Simulation summary

Compound & Case & Method & Remark & (-1/-2) charge transition level above the VBM of amorphous InGaZnO$_4$ [eV] \\
\hline
O vacancy with 2 N in place of 2 O beside it near the interface of amorphous SiO$_2$ on amorphous InGaZnO$_4$ & at a depth of 0.3 Å in amorphous SiO$_2$ from interface 1 & TASK & one site in one model; a metastable level in HSE06; the same calculation in HSE06 missed its lab check & 1.69 \\